Calculated properties

compound	symmetry	case	method	remark	result
MgAl2O4 spinel	-	substitutional Zr impurity at the Al site (ZrAl), atoms exchanged with reservoirs of the pure elements	HSE06	a hybrid suits this metal reservoir poorly; not checked against measurements	formation energy (EF = Eg/2) 0.24 eV; q minimizing the formation energy E_f(q) at EF = Eg/2 above the VBM 1 e; formation energy at the VBM for charge state +1 -3.35 eV; formation energy at the VBM for charge state 0 2.38 eV; formation energy at the VBM for charge state -1 9.07 eV
clean RuAl(110) surface	-	ordered monolayer of the alkyne C12H5F17 (R-C≡CH → RCC* + ½ H2, R = 1H,1H,2H,2H-perfluorodecyl), coverage 2.66 molecules nm⁻², 1 per surface cell	rev-vdW-DF2	this kind of calculation missed its lab check; r2SCAN+rVV10's magnetism here may be an artefact; such changes were mostly too negative	work function change upon coating 0.63 eV
single hafnium adatom on the clean (001) face of tetragonal W2N isostructural with β-Mo2N	-	-	rev-vdW-DF2	the surface is metastable, as it has a lower form	distance to the closest N atom at the transition state for the easiest surface hop 2.53 Å; vertical distance above the clean surface's outermost atom at the saddle of the minimum-barrier hop 1.77 Å; atoms-in-molecules (AIM) charge at the saddle point of the minimum-barrier hop 0.73 e; absolute Hirshfeld spin moment of the adatom at the saddle point of the easiest hop 0.00 Bohr magnetons
conversion of adsorbed N2H4 to adsorbed NH2NH plus adsorbed hydrogen on Ru(0001) covered beforehand by 1.3 hfac per nm²	-	1.59 nm² cell, hfac: hexafluoroacetylacetonate	rev-vdW-DF2	this method missed its lab check on clean surfaces' barriers	activation energy (Ea) relative to the adsorbed reactant state 1.20 eV; reverse barrier referenced to the products adsorbed separately 1.62 eV
Sb2Te3	-	Te recoil, tetradymite structure, 6-fold coordinated by Sb, 140-atom supercell at 0 K, r2SCAN+rVV10 lattice constants, recoil ~3° from [11-20] and 45° from a bond direction, impact parameter 0.2 Å with the Te atom 4.3 Å ahead	r2SCAN molecular dynamics	-	maximum kinetic energy of any atom other than the PKA at a recoil energy of 6.91 eV 0.9 eV; maximum kinetic energy of any atom other than the PKA at a recoil energy of 9.95 eV 1.7 eV; maximum kinetic energy of any atom other than the PKA at a recoil energy of 11.9 eV 2.9 eV; maximum kinetic energy of any atom other than the PKA at a recoil energy of 14.3 eV 4.7 eV; maximum kinetic energy of any atom other than the PKA at a recoil energy of 17.2 eV 7.2 eV; maximum kinetic energy of any atom other than the PKA at a recoil energy of 20.6 eV 10.3 eV
MoP	#187	substitutional Ni impurity at the P site (NiP)	r2SCAN	-	Ni Bader charge -0.40 e; magnetic moment on the Ni atom 0 Bohr magnetons; trace of the relaxation volume tensor -0.2 Å3; minimum Ni-Mo distance 2.49 Å; minimum Ni-P distance 3.11 Å
Ge-Ge bond breaking by HF in aqueous germanium etching (cluster model Ge(GeH3)(OH)2-GeH3)	-	4 additional explicit water molecules, 1 M etchant, associative mechanism	ωB97M-V/SMD//B3LYP-D4	this method missed its lab check	electronic energy change from the isolated reactants to the product complex -58.1 kJ/mol
beta-Ga2O3	C2/m	S on O's site next to a vacancy of O, on the O site with 3 Ga neighbours at a mean 1.91 Å and the O site with 4 Ga neighbours at a mean 2.01 Å, net spin 1 μB at charge +3 and 0 μB at charge +2	DD-r2SCAN	one charge is never the lowest (negative U); the same atoms are lower as another defect; the pair isn't bound at some charges; such values missed their lab check	structural relaxation energy of the q = +3 state from the atomic positions of the q = +2 state 1.09 eV; SHR in charge state +3, from the geometry of charge state +2 29; accepting-mode phonon energy ħΩ for charge state +3, along the +3/+2 configuration coordinate 31 meV; structural relaxation energy of the q = +2 state from the atomic positions of the q = +3 state 1.50 eV; SHR in charge state +2, from the geometry of charge state +3 35; accepting-mode phonon energy ħΩ for charge state +2, along the +3/+2 configuration coordinate 38 meV
Ia-3 In2O3 with 4.8×10²⁰ Sb atoms/cm³ occupying 1.56% of the In positions	-	charge-neutral periodic doping, site bonded to 6 oxygen atoms, cell fixed to the undoped r2SCAN lattice, no spin-orbit interaction	r2SCAN	the same calculation in HSE06 missed its lab check	optical effective mass of the conduction electrons 0.382 m_e; unscreened Drude plasma energy 1.86 eV
alpha-Al2O3	R-3c	Ge on Al's site next to a vacancy of O, net spin 1 μB at charge -2 and 0 μB at charge -3	DD-r2SCAN	the same atoms are lower as another defect; a lower electronic state was found	(2−/3−) CTL above the VBM 8.22 eV; (2−/3−) CTL below the CBM 1.93 eV
2H-WS2 (space group P63/mmc) with Sb replacing 1% of the S atoms (3.7×10²⁰ cm⁻³)	-	bulk layered host at its undoped r2SCAN+rVV10 lattice constants, regularly spaced neutral dopants, without spin-orbit effects	TASK on r2SCAN+rVV10 geometries	the same calculation in HSE06 missed its lab check	m_opt,c of the pristine host under rigid-band hole doping to the same carrier concentration 0.768 m_e; hole optical effective mass perpendicular to c from the rigid bands of the pristine host at equal carrier density 0.651 m_e
elementary step RhCl3* → RhCl2* + Cl* on Si-covered Rh(111) with 9.9 preadsorbed Si atoms per nm²	-	simulation cell of 1.01 nm² in the surface plane	harmonic transition-state theory on r2SCAN+rVV10//rev-vdW-DF2	the same calculation in rev-vdW-DF2 missed its lab check on clean surfaces' barriers; a bond is so stretched that an adsorbate may be little more than its pieces; it may split as it lands; the slab's lower magnetic state isn't used; may be too fast, as any rise to the separated fragments isn't counted	200 °C forward rate constant, log10(k/s⁻¹) 9.4; 300 °C forward rate constant, log10(k/s⁻¹) 9.9; 400 °C forward rate constant, log10(k/s⁻¹) 10.3
the reaction Hf(NH2)I3* → Hf(HI)(NH)I2* on Hf/N-terminated HfN(100)	-	-	r2SCAN+rVV10//rev-vdW-DF2	this method puts whole depositions too far uphill	reaction energy for separately adsorbed reactants and products 2.50 eV
TaAl3	#139	D022 structure, uniaxial tension along [001] at a constant hydrostatic tension of 2 GPa, all other stress components relaxed, stress and strain measured from the hydrostatic state	r2SCAN	past the first instability in r2SCAN	smallest tantalum–aluminum separation at maximum stress between atoms that were neighbours at zero strain 2.68 Å; longest Ta-Al distance at maximum stress among pairs that are neighbours in the undeformed lattice 3.27 Å; smallest aluminum–aluminum separation at maximum stress between atoms that were neighbours at zero strain 2.68 Å; max. Al-Al interatomic distance at max. stress (zero-strain neighbor list) 3.27 Å
zinc in fcc copper at the (111)/(-1-15)[1-10] asymmetric tilt boundary (Σ = 9)	-	Γ = 1/1.00 atoms/nm²	r2SCAN	only its sign was checked against measurements	effect of solute on work of separation, per solute atom, Rice-Wang (positive = cohesion-enhancing, negative = embrittling), without solute rearrangement to other surface sites -0.12 eV; Δ(2γ_int), solute left at its as-cleaved site -0.02 J m⁻²
a-In-Ga-O (cation ratio In:Ga = 3:1)	-	Ga atom (bonded to 4 O; 3.54 Å from the defect) at an O vacancy (charge +2; the missing O was bonded to 2 In and 1 Ga; nearest metals Ga at 2.1 Å, In at 2.5 Å, In at 2.7 Å, In at 3.1 Å and In at 3.2 Å)	HSE06 on r2SCAN geometries	such values missed their lab check; a learned potential made the glass	⁷¹Ga quadrupole coupling C_Q (eQV_zz/h) 25.3 MHz
B4 ZnO	-	pair made of an O vacancy and a substitutional In impurity at the Zn site (VO–InZn), net magnetization 1 μB (q = +2), 0 μB (q = +1)	DD-r2SCAN + one-dimensional multiphonon theory with HSE06 coupling	one charge is never the lowest (negative U); the pair isn't bound at some charges; other routes probably dominate; such values missed their lab check badly, and real capture can be far faster	electron capture cross section by direct multiphonon emission at 300 K for the defect in charge state +2 4.1e-18 cm²
monoclinic HfO2	#14	pair made of a substitutional Zr impurity at the Hf site and a substitutional S impurity at the O site (ZrHf–SO), O site (3 × Hf, 2.04–2.14 Å), q = 0	r2SCAN	such values missed their lab check, which had only other elements; the frozen core may make Hf's shifts 10 to 20% too large	initial-state ΔBE(Hf 4f) vs. defect-free crystal (single atom at r = 2.7 Å from defect center) -0.08 eV; initial-state ΔBE(Hf 4f) vs. defect-free crystal (single atom at r = 2.8 Å from defect center) -0.11 eV; initial-state ΔBE(Hf 4f) vs. defect-free crystal (single atom at r = 3.5 Å from defect center) 0.13 eV; initial-state ΔBE(Hf 4f) vs. defect-free crystal (single atom at r = 4.1 Å from defect center) 0.06 eV
Ir(C2H4)2Cp adsorbed on Ir(211) precovered with 5.5 H per nm²	-	simulation cell of 1.82 nm² in the surface plane	r2SCAN+rVV10//rev-vdW-DF2	the same calculation in rev-vdW-DF2 missed its lab check on clean surfaces	formation energy (against Ir(C2H4)2Cp(g)) -3.78 eV; E_ads − E_ads(clean surface), positive if weaker 1.84 eV
wurtzite GaN	P63mc	Ir on Ga's site, in its lowest form at each charge	HSE06	a doubtful electronic state; it may have changed its form; not checked against measurements	ε(+2/+1) − E_VBM at -2% biaxial (001) strain 1.255 eV
α-quartz GeO2	P3121	N on O's site next to P on Ge's site, in its lowest form at each charge	r2SCAN	the pair may not be bound; the supercell may bias an open shell's anisotropy; not checked against measurements	linear strain dependence of the formation energy under in-plane biaxial tension on (001), defect charge +1, Fermi level pinned at the valence band edge 33 meV/%; rate of change of the formation energy with uniaxial-stress tensile strain along [100], q = +1, Fermi energy at the valence band edge, lowest value over orientations 2 meV/%; upper limit over orientations of the formation energy vs. tensile strain slope, uniaxial stress along [100], charge +1, Fermi energy at the valence band edge 25 meV/%
HfZrO4	Pc	Ta on Hf's site next to interstitial H, polar orthorhombic phase, Hf and Zr in alternate (001) planes, charge +1, spin 1/2, about C1 symmetry, nucleus: O with 1 Ta at 2.05 Å, 1 Zr at 2.15 Å, 1 Hf at 2.17 Å and 1 H at 2.18 Å, 2.05 Å from the atom with the most spin	PBEsol on HSE06 geometries	this charge is never the stable one	¹⁷O A_iso 3.89 MHz; ¹⁷O dipolar hyperfine coupling T (A∥ = a_iso + 2T) -3.04 MHz; ¹⁷O NQCC 2.16 MHz; Voronoi spin population of the atom 0.035 electrons
a-Ga-Zn-O (cation ratio Ga:Zn = 5:1)	-	O vacancy holding one H (charge 0; with one electron trapped on metals)	HSE06 on r2SCAN geometries	not checked against measurements; a learned potential made the glass; such forms are almost never the stable ones; some sites may ionize in a larger cell; some sites aren't minima in HSE06	SD of the complete ESR hyperfine pattern from In, Ga and H (32-site average) 98.8 mT; σ of the entire EPR pattern (In, Ga and H hfs), min of 32 sites 44.5 mT; maximum standard deviation of the full EPR spectrum due to In, Ga and H hyperfine coupling among 32 sites 195.3 mT; SD (1σ) of the rms width of the whole EPR hyperfine pattern (In, Ga and H nuclei, 32 sites) 43.4 mT
3C-SiC	-	diffusion of the Sb(Si)-V(Si) complex, path: the lowest for long-range travel, charge +1	PBEsol	not checked against measurements	migration energy ΔEm 6.41 eV; migration volume ΔVm = ∂Em/∂P 9.9 Å3; minimum ∂Em/∂ε_biax over orientations, (001) plane, tensile strain positive -330 meV/%; strain derivative of the migration barrier for biaxial strain in the (001) plane (tensile positive), maximum over orientations 105 meV/%; lowest (signed) strain coefficient of the migration energy among orientations, under uniaxial tension along [110] -186 meV/%; maximum strain derivative of the migration barrier over orientations, uniaxial stress along [110] (tensile strain positive) 111 meV/%